DFT results

HSE06 hybrid DFT run on AlTlGeS3 (space group P21/m, No. 11), Ga on the Ge site (Ga_Ge) (remark: further charges may be stable) finished: charge-state transition level (+1/-1) referenced to the VBM = 0.42 eV, charge-state transition level (+1/-1) under the CBM = 0.69 eV
HSE06 hybrid DFT run on Sr2YTaO6 (strontium yttrium tantalate) (space group P21/c, No. 14), Y vacancy (V_Y) finished: charge-state transition level (+3/+2) referenced to the VBM = 0.97 eV, charge-state transition level (+2/+1) referenced to the VBM = 1.19 eV, charge-state transition level (+1/0) referenced to the VBM = 1.43 eV, charge-state transition level (+1/0) under the CBM = 4.04 eV
DD-RSH-CAM run on LaAs2 (lanthanum diarsenide) (space group P21/c, No. 14), Ge on the As site (Ge_As), site multiplicity 4, Wyckoff letter e, coordinates 0.28 0.62 0.45 finished: charge-state transition level (0/-1) referenced to the VBM = 0.07 eV, charge-state transition level (0/-1) under the CBM = 0.18 eV
r2SCAN with HSE06 band edges run on Si2ON2 (space group Cmc21), Nb on Si's site finished: charge-state transition level (-2/-3) referenced to the VBM = 6.38 eV, charge-state transition level (-2/-3) under the CBM = 0.23 eV
r2SCAN+rVV10 with HSE06 band edges run on Al2K3As3 (space group P21/m, No. 11), Mn on the Al site (Mn_Al) finished: charge-state transition level (0/-1) referenced to the VBM = 0.64 eV, charge-state transition level (0/-1) under the CBM = 1.45 eV
HSE06 hybrid DFT run on chalcopyrite silver aluminum disulfide (space group I-42d, No. 122), P on the S site (P_S) finished: charge-state transition level (+1/0) referenced to the VBM = 0.22 eV
HSE06 hybrid DFT run on CdCu2GeSe3S (space group Cm, No. 8), H in an interstitial position (H_i) (remark: further charges may be stable) finished: charge-state transition level (+1/-1) referenced to the VBM = 0.96 eV, charge-state transition level (+1/-1) under the CBM = 0.05 eV
DD-RSH-CAM run on TlGeS2 (space group Pnma, No. 62), H in an interstitial position (H_i) finished: charge-state transition level (+1/-1) referenced to the VBM = 1.74 eV, charge-state transition level (+1/-1) under the CBM = 0.57 eV
r2SCAN+rVV10 with HSE06 band edges run on Cd2MgTe3 (space group Cc, No. 9), interstitial Cd (Cd_i) (remark: further charges may be stable) finished: charge-state transition level (+2/0) referenced to the VBM = 1.56 eV, charge-state transition level (+2/0) under the CBM = 0.59 eV
DD-RSH-CAM run on Tl3BS3 (space group P21/m, No. 11), B on the S site (B_S) finished: charge-state transition level (+3/+1) referenced to the VBM = 0.54 eV, charge-state transition level (+3/+1) under the CBM = 1.41 eV, charge-state transition level (-1/-3) referenced to the VBM = 1.88 eV, charge-state transition level (-1/-3) under the CBM = 0.07 eV
r2SCAN+rVV10 with HSE06 band edges run on VScTe2O8 (space group P21/c, No. 14), vanadium on the Te site, site multiplicity 4, Wyckoff letter e, coordinates 0.35 0.74 0.28 finished: charge-state transition level (+1/0) referenced to the VBM = 2.06 eV, charge-state transition level (+1/0) under the CBM = 1.94 eV, charge-state transition level (0/-1) referenced to the VBM = 3.10 eV, charge-state transition level (0/-1) under the CBM = 0.90 eV
HSE06 hybrid DFT run on ordered Cd0.125Zn0.875Se (space group F-43m, No. 216), Al on the Zn site (Al_Zn), Wyckoff position 24g (0.0, 0.25, 0.25) (remark: further charges may be stable) finished: charge-state transition level (+1/0) referenced to the VBM = 2.19 eV
DD-RSH-CAM run on half-Heusler ScPtSb (space group F-43m), Sb vacancy (remark: further charges may be stable) finished: charge-state transition level (0/-1) referenced to the VBM = 0.29 eV, charge-state transition level (0/-1) under the CBM = 0.46 eV, charge-state transition level (-1/-2) referenced to the VBM = 0.50 eV, charge-state transition level (-1/-2) under the CBM = 0.25 eV
r2SCAN with HSE06 band edges run on SrGeTeO6 (space group P312), Te on Ge's site (remark: further charges may be stable) finished: charge-state transition level (+2/0) referenced to the VBM = 3.20 eV, charge-state transition level (+2/0) under the CBM = 1.93 eV
HSE06 hybrid DFT run on ordered CdTe0.2Se0.8 (space group P3m1, No. 156), Te vacancy (V_Te), 1a site at (0, 0, 0.92) (remark: further charges may be stable) finished: charge-state transition level (+2/0) referenced to the VBM = 0.35 eV, charge-state transition level (+2/0) under the CBM = 0.51 eV
PBE0 run on rhombohedral lanthanum aluminum oxide (space group R-3c, No. 167), O vacancy next to Sr on the La site (V_O–Sr_La) (remark: a level of Sr_La–v_O may be missing) finished: charge-state transition level (+2/+1) referenced to the VBM = 0.38 eV, charge-state transition level (+1/0) referenced to the VBM = 4.13 eV, charge-state transition level (0/-1) referenced to the VBM = 4.55 eV
r2SCAN with HSE06 band edges run on Ta2Sr4O9 (space group P63/m, No. 176), W on the Ta site (W_Ta) finished: charge-state transition level (-2/-3) referenced to the VBM = 5.68 eV, charge-state transition level (-2/-3) under the CBM = 0.21 eV
r2SCAN with HSE06 band edges run on scheelite zirconium orthogermanate, Nb on the Zr site (Nb_Zr) finished: charge-state transition level (0/-1) referenced to the VBM = 5.13 eV, charge-state transition level (0/-1) under the CBM = 0.65 eV
HSE06 hybrid DFT run on BiAlNi2Ti2 (space group I-42d, No. 122), C on the Bi site (C_Bi) finished: charge-state transition level (+1/0) referenced to the VBM = 0.14 eV, charge-state transition level (+1/0) under the CBM = 0.52 eV, charge-state transition level (0/-1) referenced to the VBM = 0.20 eV, charge-state transition level (0/-1) under the CBM = 0.46 eV
DD-RSH-CAM run on As2TeSe2 (space group C2/m, No. 12), Ge on the As site (Ge_As), Wyck. 4i, x/a = 0.3, y/b = 0, z/c = 0.86 finished: charge-state transition level (+1/0) referenced to the VBM = 0.32 eV, charge-state transition level (+1/0) under the CBM = 0.59 eV, charge-state transition level (0/-1) referenced to the VBM = 0.38 eV
HSE06 hybrid DFT run on monoclinic zirconium oxide, Ga on the Zr site next to Ga on the Zr site (Ga_Zr–Ga_Zr) finished: charge-state transition level (0/-2) referenced to the VBM = 1.60 eV, charge-state transition level (0/-2) under the CBM = 3.69 eV
DD-RSH-CAM run on AlGaZnO4 (space group Imma, No. 74), Zn vacancy (V_Zn) finished: charge-state transition level (+2/+1) referenced to the VBM = 2.21 eV
HSE06 hybrid DFT run on Na8GeAs4 (space group Fd-3m, No. 227), Al on the Ge site (Al_Ge) (remark: further charges may be stable) finished: charge-state transition level (+1/0) referenced to the VBM = 0.23 eV, charge-state transition level (+1/0) under the CBM = 0.47 eV, charge-state transition level (0/-1) referenced to the VBM = 0.38 eV, charge-state transition level (0/-1) under the CBM = 0.33 eV
r2SCAN with HSE06 band edges run on BaSiP2O8 (space group C2/m, No. 12), Nb on the Si site (Nb_Si) finished: charge-state transition level (-2/-3) referenced to the VBM = 6.88 eV, charge-state transition level (-2/-3) under the CBM = 0.52 eV
HSE06 hybrid DFT run on ordered BeGe0.5Si0.5As2 (space group I-4, No. 82), Si vacancy (V_Si) finished: charge-state transition level (+1/0) referenced to the VBM = 0.14 eV, charge-state transition level (+1/0) under the CBM = 1.12 eV
DD-RSH-CAM run on CdCu2GeTe2S2 (space group C2, No. 5), F on the S site (F_S) finished: charge-state transition level (+1/-1) referenced to the VBM = 0.89 eV, charge-state transition level (+1/-1) under the CBM = 0.46 eV
HSE06 hybrid DFT run on ordered GaSb0.75As0.25 (space group I-42m, No. 121), H in an interstitial position (H_i) finished: charge-state transition level (+1/-1) referenced to the VBM = 0.59 eV, charge-state transition level (+1/-1) under the CBM = 0.28 eV
HSE06 hybrid DFT run on Ga4HgSb4Te (space group R3m, No. 160), O on the Sb site (O_Sb), 3a site at (0, 0, 0.05) finished: charge-state transition level (+1/-1) referenced to the VBM = 0.24 eV, charge-state transition level (+1/-1) under the CBM = 0.33 eV
DD-RSH-CAM run on Ga2CuAsSe2 (space group I-4m2, No. 119), As on the Se site (As_Se) (remark: further charges may be stable) finished: charge-state transition level (0/-1) referenced to the VBM = 0.72 eV, charge-state transition level (0/-1) under the CBM = 0.47 eV
r2SCAN with HSE06 band edges run on ordered Sc0.5Al0.5N (space group Pmc21, No. 26), Fe on the Sc site (Fe_Sc) finished: charge-state transition level (+3/+2) referenced to the VBM = 0.08 eV
r2SCAN with HSE06 band edges run on ilmenite-type zinc metatitanate, Al on the Ti site (Al_Ti) (remark: further charges may be stable) finished: charge-state transition level (+1/-1) referenced to the VBM = 0.84 eV, charge-state transition level (+1/-1) under the CBM = 3.93 eV
DD-RSH-CAM run on TiGe2O6 (space group C2/c, No. 15), O vacancy (V_O) finished: charge-state transition level (+2/0) referenced to the VBM = 4.63 eV, charge-state transition level (+2/0) under the CBM = 2.51 eV, charge-state transition level (0/-1) referenced to the VBM = 4.66 eV, charge-state transition level (0/-1) under the CBM = 2.48 eV